Calculated properties

Task: estimate the derived from a search for surface states (r2SCAN) result for MgGeAs2 (I-42d) (remark: may differ on a face or cut of like energy).
Answer: semi-local surface gap normalised to the bulk value, Eg,surf/Eg,bulk 73 %

Task: estimate the derived from a search for surface states (r2SCAN) result for Ca2BiI (C2/c) (remark: may differ on a face or cut of like energy; a narrow gap among heavy atoms, without spin-orbit coupling).
Answer: semi-local surface gap normalised to the bulk value, Eg,surf/Eg,bulk 100 %

Q: What does derived from a search for surface states (r2SCAN+rVV10) give for orthorhombic Mg₃In₂AlP₃Se₃ (Pmn2₁)?
A: The semi-local surface gap normalised to the bulk value, Eg,surf/Eg,bulk is 98 %.

Q: What does derived from a search for surface states (r2SCAN+rVV10) give for chalcopyrite In₀.₅Al₀.₅As (I-42d) (remark: may differ on a face or cut of like energy)?
A: The semi-local surface gap normalised to the bulk value, Eg,surf/Eg,bulk is 100 %.

Task: estimate the derived from a search for surface states (r2SCAN) result for tetragonal ordered BeGe₀.₅Si₀.₅P₂ (I-4) (remark: may differ on a face or cut of like energy).
Answer: semi-local surface gap normalised to the bulk value, Eg,surf/Eg,bulk 70 %

Task: estimate the derived from a search for surface states (r2SCAN+rVV10) result for orthorhombic Mg₉Sb₂AsN₃ (Cmmm) (remark: may differ on a face or cut of like energy).
Answer: semi-local surface gap normalised to the bulk value, Eg,surf/Eg,bulk 87 %

Q: What does derived from a search for surface states (r2SCAN) give for rhombohedral ScInO₃ (R-3) (remark: may differ on a face or cut of like energy)?
A: The semi-local surface gap normalised to the bulk value, Eg,surf/Eg,bulk is 85 %.

Q: What does derived from a search for surface states (r2SCAN) give for InAlO3 (Pnma)?
A: The semi-local surface gap normalised to the bulk value, Eg,surf/Eg,bulk is 100 %.

Task: estimate the derived from a search for surface states (r2SCAN) result for tetragonal CdBeTe₂ (I-42d) (remark: may differ on a face or cut of like energy).
Answer: semi-local surface gap normalised to the bulk value, Eg,surf/Eg,bulk 99 %

Q: What does derived from a search for surface states (r2SCAN) give for rhombohedral NdAgO₂ (R-3m) (remark: 4f levels left out)?
A: The semi-local surface gap normalised to the bulk value, Eg,surf/Eg,bulk is 91 %.

Q: What does derived from a search for surface states (r2SCAN) give for monoclinic ordered Zn₂Be₃Ge₁.₅Si₃.₅N₁₀ (Pm)?
A: The semi-local surface gap normalised to the bulk value, Eg,surf/Eg,bulk is 96 %.

Task: estimate the derived from a search for surface states (r2SCAN) result for red ZnP₂.
Answer: semi-local surface gap normalised to the bulk value, Eg,surf/Eg,bulk 100 %

Q: What does derived from a search for surface states (r2SCAN+rVV10) give for cubic Si₂O₃Cl₂ (I2₁3) (remark: may differ on a face or cut of like energy; a learned potential puts a cut that couldn't be used 0.12 J/m² lower)?
A: The semi-local surface gap normalised to the bulk value, Eg,surf/Eg,bulk is 77 %.

Task: estimate the derived from a search for surface states (r2SCAN+rVV10) result for orthorhombic CdBeSe₂ (Pna2₁) (remark: may differ on a face or cut of like energy).
Answer: semi-local surface gap normalised to the bulk value, Eg,surf/Eg,bulk 100 %